First-principles data

When HfPtS2Se2 [Pm] is calculated with optB88-vdW, the bulk modulus is 40 GPa. We ran WC on carbon incorporated on the nitrogen sublattice (site 3 of 4) in Ti₂NbN₃ [Pmmm] (doped with 8.33% carbon) and found that its DOS within ~0.4 eV of E_F is 0.433 states/eV per atom. We ran MACE-MPA-0 (machine-learned potential) on AgTeSe₂ [I4/mmm] and found that its Θ_D (elastic) is 212.1 K. When a (010)-oriented surface of Ba₂SrSi₆ [C2/m] (6.0 Å thick film) is calculated with LDA (remark: doubtful: it includes the strain energy of another functional's geometry), the γ_surf is 0.86 J m⁻². When Sr₂Ca₂SiGe [Pmn2₁] is calculated with HSE06@PBE, the calculated direct gap E_g,dir is 0.856 eV. When MoWFe2Ga4Ge4 [I-42m] is calculated with MACE-MPA-0 (machine-learned potential), the formation energy from the elements is -0.01 eV atom⁻¹. When a 2D sheet of 3R-MoS₂ [R3m] (2-layer slab) is calculated with non-SCC DFTB+LJ (tight binding), the calculated energy gap is 1.94 eV. In the lab, BeTe (F-43m) shows a band gap of 2.8 eV (zinc blende, 300 K, indirect, optical reflection). When BeTe [F-43m] is calculated with PBEsol, the calculated energy gap is 1.79 eV. We ran PBE on the neutral niobium vacancy (next to 4 As and 2 P) in TaNb₃AsP₃ [Pmm2] (32-site supercell, all Δμ = 0 relative to the elemental phases) and found that its formation enthalpy is 3.62 eV. We ran LDA on the (11-20) surface of SiTiN2 [R-3m] (4.2 Å film) (remark: doubtful: it includes the strain energy of another functional's geometry) and found that its γ_surf is 2.99 J m⁻². When a 2D sheet of Mo₂S₃Te is calculated with LDA, the ionization potential (IP) is 5.53 eV. When the neutral tellurium vacancy (next to 3 Bi) in a sheet of MnBi₂Te₄ (28 atoms per supercell) is calculated with PBEsol (remark: doubtful), the ionization potential (IP) is 4.48 eV.